Benchmark for YbH3 (Fm-3m)

Density. Calculations give 9.04 g/cm³ with r²SCAN. In the lab it is 8.33 g/cm³ (fcc).